Computed values

- Na6CrS4 in P6_3mc, nonmagnetic calculation: DFT (r2SCAN) atomic volume 21.2 Å³ per atom
- LiNiC2O6 in R-3: DFT-PBEsol lowest q = 0 optical phonon frequency ν_opt (minus sign if imaginary) -186.9 cm-1